SrCaMgPBi [Cmc21]; r²SCAN; cell volume per atom: 29.4 A^3/atom
monoclinic HgSb2Te2Cl2 [#12]; HSE; me*: 0.15 m₀